Simulation summary

YAsO (Cm, #8), Cl replacing O, substitution level 1/10 | GGA-PBEsol | length of lattice vector a 5.605 Å | b-axis lattice constant 14.09 Å | unit cell dimension c 3.920 Å | doped-site bond distance d<sub>avg</sub>, averaged over the 4 nearest neighbours 2.558 Å | relative change in mean atomic volume 2.342 %
Mn<sub>2</sub>IrCo<sub>2</sub>PtAl<sub>2</sub> (P-4m2, #115) | r²SCAN | DOS near E<sub>F</sub> (about ±0.4 eV) 0.379 states/eV per atom | spin polarization near the Fermi level 46.34 % | maximum spin magnetic moment on a single atom 3.419 μB
In<sub>4</sub>GaAlSb<sub>6</sub> (C2, #5), Tl replacing In (site 1 of 4), substitution level 1/12 | HSE06 (remark: doubtful: the cells may differ in a second way, such as a distortion that only some of them made, so their differences needn't come from the stated change) | DOS near E<sub>F</sub> (about ±0.4 eV) 0.349 states/eV per atom
EuIrSn<sub>2</sub>(001) surface (Cmcm, #63), 3.7 Å thick | r²SCAN | DOS near E<sub>F</sub> (about ±0.2 eV) 0.872 states/eV per atom | spin polarization near the Fermi level 22.23 % | maximum spin magnetic moment on a single atom 6.876 μB
HfTi<sub>2</sub>Ge<sub>2</sub>(100) surface (P4/mbm, #127), 10.4 Å thick | r2SCAN+SOC (remark: doubtful: it includes the strain energy of another functional's geometry) | γ<sub>surf</sub> 2.27 J/m2
Na<sub>6</sub>S<sub>2</sub>O<sub>9</sub> (I4/mmm, #139), N replacing O (6-fold site), substitution level 1/18 | GGA-PBEsol | net μ<sub>spin</sub> per cell 1 μB | maximum spin magnetic moment on a single atom 0.580 μB
ZrAg<sub>5</sub>(100) surface (C2/m, #12), 13.1 Å thick | r2SCAN+SOC | theoretical E<sub>gap</sub> 0.00 eV
NiCu<sub>11</sub>Sn<sub>4</sub> (Pmm2, #25), neutral Sn antisite on the Cu site (site 2 of 6), calculated in a cell of 32 atoms | HSE06 | DOS near E<sub>F</sub> (about ±0.4 eV) 0.207 states/eV per atom